- w-GaN:Y with Y at 16.7% of cation sites, ε = -1% (biaxial), (0001) film, Ga40Y8N48 SQS supercell, collective wurtzite-to-wurtzite inversion via the layered-hexagonal geometry: r2SCAN+rVV10 transition-state cell volume normalised by the number of cation sites 24.26 Å^3, (c/a)_TS 1.630, calculated energy gap (at the transition state) 2.18 eV
- magnesium-doped HfO2 in the polar Pca2_1 phase, Mg on 3.12% of cation sites with compensating V_O on 1.56% of O sites, film orientation (111), biaxial strain -1%, one Hf31MgO63 SQS, switching path: uniform, polar ↔ spacer layer swap: r2SCAN+rVV10 (remark: another path to the same state is lower) transition-state cell volume normalised by the number of cation sites 34.15 Å^3, calculated energy gap (at the transition state) 4.49 eV
- tetragonal P42/nmc Hf0.5Zr0.5O2 with Ga substituting 6.25% of the cation sites and charge-compensating vacancies on 1.56% of the O sites, +1% biaxial strain relative to the polar phase's (001) plane, lowest-energy orientation for this phase, one Hf15Zr15Ga2O63 SQS cell: r2SCAN+rVV10 (remark: the tetragonal cell is distorted, and is tetragonal only on average; the atoms moved further after the cell was relaxed, which leaves some stress) cell volume normalized per cation site 33.86 Å^3, mean in-plane stress (tensile positive) 2.3 GPa
- tetragonal P42/nmc phase of HfO2 with Y on 6.25% of the cation sublattice, 1.56% of O sites vacant for charge compensation and a further 1.56% vacant without compensation, fully relaxed Hf30Y2O62 supercell, one special quasi-random structure: r2SCAN+rVV10 (remark: the tetragonal cell is distorted, and is tetragonal only on average) cell volume normalized per cation site 33.24 Å^3